With PBEsol + Landauer transport, we obtain for Ru at the Σ3 (112)[1-10] symmetric tilt grain boundary in fcc Ir (substituting for Ir, 2.76 solute atoms per nm²) (remark: the same calculation in r2SCAN missed its lab check on pure metals' clean boundaries; the solute hardly binds there; the solute's site lies off the boundary plane; may not be converged) a solute contribution to the specific grain boundary resistance of 0.023 fΩ m², a Sharvin-corrected specific resistance of 0.586 fΩ m², an electron reflection coefficient R (mean) of 54.1 % and a Landauer conductance divided by cross-sectional area of 0.9238 ×10¹⁵ S/m². Calculations on an O atom (neighbours Ga at 1.85 Å (which has 4 O), Ga at 1.85 Å (4 O), Ga at 1.94 Å (4 O); 2.19 Å from the defect) at an O vacancy holding one H (charge +1; as H on metal; the missing O was bonded to 3 Ga; nearest metals Ga at 1.8 Å, Ga at 2.2 Å, Ga at 2.3 Å, Ga at 3.1 Å and Ga at 3.6 Å) in amorphous form of Ga₂O₃ with HSE06 ΔSCF on r2SCAN geometries (remark: not checked against measurements; a learned potential made the glass; without the cell's charged background, about 0.2 eV higher per unit of positive charge) yield a ΔBE(O 1s) relative to the O mean in the defect-free film of 0.82 eV. With PBEsol, we obtain for the band of the C-H stretch of CH bonded to two C and Ru (the lower in wavenumber of 2 such; 3 modes per cell) at the reacting site after the step Ru(chd)(CO)3 → Ru(chd)(CO)2* + CO (chd = 1,3-cyclohexadiene) on α-cristobalite SiO2(101) with 4.9 single silanols per nm² (1.6 nm² cell) (remark: such values missed their lab check in r2SCAN+rVV10; the product may have lower forms) a harmonic vibrational frequency (intensity-weighted average) of 3056 cm-1. With r2SCAN+rVV10 on rev-vdW-DF2 geometries, we obtain for an ordered monolayer of the amine C8H19N (R-NH2 → RNH2*, R = octyl) on pristine (111) facet of Al (coverage 4.84 molecules nm⁻², 1 per surface cell) (remark: not checked against measurements) a work function of the bare surface of 4.21 eV. Calculations on MgCp2 adsorbed on hydroxylated bixbyite In2O3(111), with 3.4 bridging OH per nm² (adsorbed as the whole molecule, 0.56 per square nanometre) with r2SCAN+rVV10 (remark: partly dissociated, with a bond stretched by over 18%; a bond of the surface opens) yield a shortest bond from adsorbate Mg to surface O of 1.94 angstrom, a largest Mg-C bond length change upon adsorption of 1.598 angstrom, a largest change in C–C bond distance upon adsorption of 0.021 angstrom and a largest C-H bond length change upon adsorption of 0.010 angstrom. With rev-vdW-DF2 + harmonic transition-state theory, we obtain for near-surface outward diffusion of atomic H in the Si-terminated Mo₃Si(110) slab (H adlayer of 10.3 atoms nm⁻² (7 per cell), least tightly bound atom moving from its most stable site in the top 2.15 Å back to the most stable site on the surface, others staying on the surface, no tunneling) (remark: not checked against measurements; a lower route may have been missed) a log10 k (k in s⁻¹) at 200 °C of 9.4, a log10 k (k in s⁻¹) at 300 °C of 10.1 and a log10 k (k in s⁻¹) at 400 °C of 10.6. Calculations on CH₃CH(CH₃)CH₃* → CH₃C(CH₃)CH₃* + H* on the Al-terminated NiAl(100) surface with rev-vdW-DF2 yield a carbon-hydrogen distance in the activated complex (bond being broken) of 1.59 angstrom, a rigid-slab imaginary frequency at the first-order saddle point, given as a positive number of 1173 cm-1, a transition-state net Bader charge of the adsorbate of -0.81 e and a zero-point energy correction to the forward activation energy of -0.17 eV. With PBEsol, we obtain for interfacial diffusion of Zn at the Rh(111)/α-quartz SiO₂(0001) coincidence interface with O termination (13:4 coincidence cell, rotation angle 13.9°, SiO₂ strained by -1.5% and -1.5%) (remark: the same calculation in r2SCAN missed its lab check; an idealized interface) a Q = E_f + E_m along [1̄01] (E_f = 0 if no defect must form) of 1.88 eV, a Q = E_f + E_m along [12̄1] (E_f = 0 if no defect must form) of 1.88 eV, an activation energy difference relative to bulk diffusion, along the easiest direction of -1.94 eV and an activation energy of the triple product sδD_gb minus that of bulk diffusion (easiest direction) of -2.90 eV. Calculations on θ-CuAl₂(001) (Al-terminated)/TiN(001) CSL interface with Co in place of Al (interfacial solute density of one atom per 0.72 nm², 1:4 surface cells in coincidence at 0°, TiN side strained by 0.3% and 0.3%) with r2SCAN (remark: this method missed its lab check; an idealized interface, with no sites tried inside the TiN) yield a Rice-Wang embrittlement energy per solute atom, signed negative for embrittlers and positive for cohesion enhancers, solute ending up on the TiN fracture surface of 3.35 eV and a ΔW_sep/A, solute on the TiN fracture surface of 0.75 J/m2. Calculations on the reaction Ni(tmeda)* → Ni* + tmeda* on Ni/Si-terminated NiSi(010) (axes b < a < c) (tmeda: tetramethylethylenediamine) with rev-vdW-DF2 (remark: this method missed its lab check) yield a transition-state energy relative to the adsorbed reactant of 0.67 eV. Calculations on the band of the antisymmetric Ga-N stretch of N bonded to three Ga and Hf (mixed with the motion of the slab's own bonds; Ga-N stretch of N bonded to three Ga and Hf; the 2nd highest in wavenumber of 3 such; 2 modes per cell) at the reacting site after the step HfCl4 → HfCl3* + Cl* on clean GaN(101̄0) (lateral cell size 1.0 nm²) with r2SCAN+rVV10 (remark: the product may have lower forms) yield a bond length averaged over the stretching bonds of 1.972 angstrom, a Cartesian interatomic force constant along the bond of 6.8 eV/Å² and a contribution of the assigned motion to the band of 35 %. With HSE06-D3(BJ)//r2SCAN+rVV10 with a ωB97M-V cluster correction, we obtain for the etch step (*N)SiF3 + H2S(g) → *NH + SiF3(SH)(g) (H2S breaking the last Si-N back bond; once the site has reacted with 2 HF; the site also has a dative bond) on β-Si₃N₄(0001) (NH₂: 6.0 nm⁻², NH: 6.0 nm⁻²) (periodic slab with a lateral area of 1.50 nm²) (remark: r2SCAN+rVV10 missed its lab check on barriers; other bonds change too; the reference surface relaxed to a lower form) an energy barrier from the adsorbed reactants to the transition state of 1.40 eV, a transition-state energy relative to the separated reactants of 1.05 eV, a reverse activation energy relative to the adsorbed products of 1.47 eV and an overall energy barrier (largest increase from any state to a subsequent one, including desorption) of 1.40 eV.